Calculated properties

Calculations on Pb2TiO4 [I4/mmm] (on the lattice of Ca2TiO4) with hybrid DFT (HSE06) yield a calculated lowest direct bandgap of 2.193 eV.
Calculations on Co3 Fe1 Si2 [Cm] (ordering with Cm symmetry, 53% of pairs unlike) with DFT (PBEsol) yield a net magnetic moment μ of 0.57 μB/atom.
With hybrid DFT (HSE06), we obtain for Cd1 Co3 O4 [R$\bar{3}$m] a net magnetic moment μ of 0.00 μB/atom.
With DFT (PBEsol), we obtain for Mo8 Nb2 Ta1 [C2/m] a min. optical phonon freq. at Γ (imag. as negative) of 145.2 1/cm.
Calculations on Ag1 Cu4 Pt2 [R3m] with SevenNet-0 (machine-learned potential) yield a single-crystal elastic constant C44 of 33.44 GPa, a polycrystalline Poisson's ratio ν (Hill average) of 0.378, a longitudinal wave velocity of the polycrystalline aggregate of 4.120 km s⁻¹, a transverse wave speed c$_T$ in a polycrystalline solid of 1.822 km s⁻¹ and a Debye temperature Θ$_D$ from the average sound velocity of 253.3 K.
With DFT (PBEsol), we obtain for Ca2 Ni3 [P$\bar{3}$m1] a formation energy per atom of -0.12 eV atom⁻¹.
With DFT (r2SCAN), we obtain for SrFe2Se4 [I4/m] (+2.4% biaxial strain in the (001) plane) (remark: doubtful) a volume of 25.7 A^3/atom.
With DFT (PBEsol), we obtain for Co4 Fe4 Ni1 Re1 [P4mm] a ρ$_{calc}$ of 10.44 g/cc, an average nearest-neighbor distance ⟨d$_{NN}$⟩ of 2.433 angstrom, a length of lattice vector a of 2.688 angstrom, a c-axis lattice parameter of 15.49 angstrom and an average of the 12 shortest interatomic distances from the Re site of 2.611 angstrom.
Calculations on Ni4 Pd1 Pt3 [Pmm2] with EAM (force field) yield a modulus of rigidity (Hill average) of 54.78 GPa, a Young's modulus E in the Hill approximation of 151.0 GPa, a polycrystalline Poisson's ratio ν (Hill average) of 0.379, a longitudinal wave velocity of the polycrystalline aggregate of 4.314 km s⁻¹, a transverse wave speed c$_T$ in a polycrystalline solid of 1.907 km s⁻¹ and a Debye temperature Θ$_D$ from the average sound velocity of 274.2 K.
Calculations on O12 W1 Y6 [R$\bar{3}$] (pressurized to 8 GPa) with DD-RSH-CAM yield an absorption edge at α = 10 μm⁻¹ of 6.020 eV, a reflectance R at λ = 589 nm of 10.66 %, an optical constant n at 589 nm of 1.970, an Im(ñ) at 589 nm of 0.000, an optical constant n at 193 nm of 2.647 and an Im(ñ) at 193 nm of 0.640.
Calculations on RbGaHf2O6 [P4/mmm] (at 10 GPa) with WC yield a calculated lowest direct bandgap of 1.645 eV.
With hybrid DFT (HSE06), we obtain for Ca1 O3 Pd1 [P6$_3$mc] a volume of 13.7 A^3/atom.
Calculations on Cs3Rb3Bi2 [P3m1] (+0.8% biaxial strain in the (0001) plane) with DFT (PBEsol) yield a calculated E$_{gap}$ of 0.00 eV.
With hybrid DFT (HSE06), we obtain for Ge2 Mn1 [I4/mmm] (remark: doubtful) a single-crystal elastic constant C44 of 19.04 GPa, a polycrystalline Poisson's ratio ν (Hill average) of 0.315, a longitudinal wave velocity of the polycrystalline aggregate of 3.867 km s⁻¹, a transverse wave speed c$_T$ in a polycrystalline solid of 2.010 km s⁻¹ and a Debye temperature Θ$_D$ from the average sound velocity of 259.6 K.
With DFT (r2SCAN), we obtain for Cd1 Se1 Sn1 [R3m] a formation energy per atom of -0.02 eV atom⁻¹.
With hybrid DFT (HSE06), we obtain for SrCaAu2Sn2 [P-3m1] (remark: doubtful: it includes the strain energy of another functional's geometry) a formation energy per atom of -0.71 eV atom⁻¹.
With optB88-vdW, we obtain for C1 N1 Ti1 Zr1 [P4mm] a D(E) averaged from about 0.2 eV below to about 0.2 eV above E$_F$ of 0.267 states/eV per atom.
With DFT (PBEsol), we obtain for CaC2 [P-1] a length of lattice vector a of 3.823 angstrom, a b of 3.829 angstrom, a c-axis lattice parameter of 3.964 angstrom, a ρ$_{calc}$ of 2.304 g/cc, an average nearest-neighbor distance ⟨d$_{NN}$⟩ of 1.689 angstrom and a minimum first-shell coordination distance d$_{min}$ of C of 1.260 angstrom. Experiment gives CaC2 (I4/mmm) a density of 2.22 g/cm³ (specific gravity).
Calculations on MnNi5Fe2 [I4/mmm] (-2% biaxial strain in the (001) plane) with MACE-MPA-0 (machine-learned potential) yield a volume of 11.2 A^3/atom.
Calculations on Ca1 H2 [Fm$\bar{3}$m] ((001) biaxial strain, ε$_∥$ = +1%, ε$_⊥$ = 0) with DFT (r2SCAN) yield an E(ε) − E(0) of 0.733 meV/atom and an average of the two in-plane principal stresses (tension taken as positive) of 1.146 GPa.
Calculations on orthorhombic I with HSE06+D3 yield a calculated lowest direct bandgap of 2.181 eV. In experiments on it, the band gap is 1.25 eV.
Calculations on As3 P1 Sn4 [Pm$\bar{3}$m] with DFT (PBEsol) yield a min. optical phonon freq. at Γ (imag. as negative) of 39.39 1/cm.
Calculations on C1 Cs1 F1 O3 Sr1 [P$\bar{6}$m2] (under biaxial strain of -2% in the (11$\bar{2}$0) plane) with GLLB-SC (remark: doubtful) yield a m$_h$* (harmonic average over directions) of 2.991 m0.
Calculations on Ag1 Co1 Cu1 Sn1 [Pmmm] with PBEsol+SOC yield a D(E) averaged from about 0.2 eV below to about 0.2 eV above E$_F$ of 0.644 states/eV per atom and an average v$_F$ of 3.636 10⁵ m/s.